NaAu₃O₄ [P2₁/c, #14]; HSE06; computed smallest valence-to-conduction band separation at the same k-point 1.69 eV
K3Ta(O2)4 [I-42m]; HSE06; computed smallest valence-to-conduction band separation at the same k-point 5.55 eV; computed band-gap energy (incl. SOC) 5.40 eV; density 3.78 g cm⁻³; energy relative to competing phases 117 meV per atom
chalcopyrite AgInS₂ [I4̄2d, #122]; r²SCANh; computed smallest valence-to-conduction band separation at the same k-point 1.47 eV; computed band-gap energy (incl. SOC) 1.46 eV; density 4.85 g cm⁻³; energy relative to competing phases -40 meV per atom; vs experimental value: band gap = 1.9 eV (chalcopyrite), density = 5 g/cm³ (chalcopyrite, X-ray)
WCl₄ [C2/m, #12]; HSE06; computed smallest valence-to-conduction band separation at the same k-point 1.19 eV
Sr₃PuN₄ [Fmm2, #42]; HSE06; computed smallest valence-to-conduction band separation at the same k-point 1.48 eV
Pr2MgGeO6 [P21/c]; HSE06 (remark: 4f levels left out); computed smallest valence-to-conduction band separation at the same k-point 6.32 eV; computed band-gap energy (incl. SOC) 6.19 eV
ScInO₃ [P6₃cm, #185]; HSE06; computed smallest valence-to-conduction band separation at the same k-point 3.66 eV
LaSbO₄ [Pbcn, #60]; HSE06; computed smallest valence-to-conduction band separation at the same k-point 5.01 eV; computed band-gap energy (incl. SOC) 4.99 eV; density 5.98 g cm⁻³; energy relative to competing phases -57 meV per atom